Calculated properties

The Ti_Mg-H_i associate in periclase (MgO) (charge -1, spin 1, about C3v symmetry, nucleus: O with 6 Mg at 2.00 to 2.23 Å and 1 H at 2.05 Å, 3.74 Å from the atom with the most spin) was studied in HSE06, where its l = 1 component of the spin population in the atom's PAW sphere equals -0.004 electrons.
Co on Ti's site in anatase TiO2 (I41/amd) (charge +2, spin 3/2, about C1 symmetry, nucleus: O with 1 Co at 1.83 Å and 2 Ti at 2.16 to 2.32 Å, 1.83 Å from the atom with the most spin) was studied in HSE06 (remark: a lower, rearranged state exists), where its l = 1 component of the spin population in the atom's PAW sphere equals 0.693 electrons.
Within HSE06, C on O's site next to Sc on Hf's site in HfZrO4 (Pc) (polar orthorhombic phase, Hf and Zr in alternate (001) planes, charge 0, spin 1/2, on the O site with 2 Hf and 1 Zr at a mean 2.11 Å, about C1 symmetry, nucleus: O with 2 Hf at 2.10 to 2.22 Å and 2 Zr at 2.12 to 2.34 Å, 4.64 Å from the atom with the most spin) (remark: this charge is never the stable one) is found to have a l = 1 component of the spin population in the atom's PAW sphere of 0.006 electrons.
Mn_Zr in monoclinic ZrO2 (charge +1, spin 2, about C1 symmetry, nucleus: O with 1 Mn at 1.89 Å and 3 Zr at 2.19 to 2.32 Å, 1.89 Å from the atom with the most spin) was studied in HSE06, where its l = 1 component of the spin population in the atom's PAW sphere equals -0.033 electrons.
Within HSE06, the Mg_B-V_B associate in c-BN (charge -1, spin 1/2, about C1 symmetry, nucleus: N with 4 B at 1.55 to 1.58 Å, 2.42 Å from the atom with the most spin) (remark: the ground state is unsure) is found to have a l = 1 component of the spin population in the atom's PAW sphere of 0.029 electrons.
Within HSE06, Mg on Al's site in θ-Al2O3 (C2/m) (charge 0, spin 1/2, on the Al site with 6 O at a mean 1.93 Å, about C1 symmetry, nucleus: O with 3 Al at 1.77 to 1.87 Å, 2.64 Å from the atom with the most spin) (remark: HSE06, which gave the structure, may spread the hole too far) is found to have a l = 1 component of the spin population in the atom's PAW sphere of 0.046 electrons.
Within HSE06, the N_O-N_O associate in zircon-type ZrSiO4 (charge -1, spin 1/2, about C1 symmetry, nucleus: N with 1 Si at 1.66 Å and 2 Zr at 2.04 to 2.19 Å, part of the defect, 2.76 Å from the atom with the most spin) (remark: this charge is never the stable one) is found to have a l = 1 component of the spin population in the atom's PAW sphere of 0.091 electrons.
The C_O-S_O associate in baddeleyite-type HfO2 (charge +1, spin 1/2, on the O site with 3 Hf at a mean 2.08 Å and the O site with 3 Hf at a mean 2.08 Å, about C1 symmetry, nucleus: O with 3 Hf at 2.04 to 2.14 Å, 2.77 Å from the atom with the most spin) was studied in HSE06, where its l = 1 component of the spin population in the atom's PAW sphere equals 0.014 electrons.
Within HSE06, the N_O-V_Y associate in C-type Y2O3 (charge -1, spin 1/2, on the Y site with 6 O at a mean 2.28 Å, about C1 symmetry, nucleus: N with 1 O at 1.38 Å and 2 Y at 2.41 to 2.55 Å, part of the defect and with the most spin) (remark: this charge is never the stable one) is found to have a l = 1 component of the spin population in the atom's PAW sphere of 0.464 electrons.
Within HSE06, the B_Ga-Be_i associate in wurtzite GaN (charge +1, spin 1/2, about Cs symmetry, nucleus: N with 1 B at 1.64 Å, 1 Be at 1.80 Å and 3 Ga at 2.04 to 2.11 Å, 1.64 Å from the atom with the most spin, mean of 2 alike) (remark: this charge is never the stable one) is found to have a l = 1 component of the spin population in the atom's PAW sphere of 0.026 electrons.
Within HSE06, the Mg_Al-Mg_Al associate in wurtzite AlN (charge 0, spin 1, about Cs symmetry, nucleus: N with 3 Al at 1.91 Å and 1 Mg at 2.29 Å, 3.2 Å from the atom with the most spin) is found to have a l = 1 component of the spin population in the atom's PAW sphere of 0.437 electrons.
Within HSE06, the Al_Si-K_i associate in quartz (SiO2) (#154) (charge +1, spin 1/2, about C1 symmetry, nucleus: O with 1 Si at 1.63 Å, 1 Al at 1.75 Å and 1 K at 2.87 Å, 2.37 Å from the atom with the most spin) (remark: HSE06, which gave the structure, may spread the hole too far) is found to have a l = 1 component of the spin population in the atom's PAW sphere of 0.301 electrons.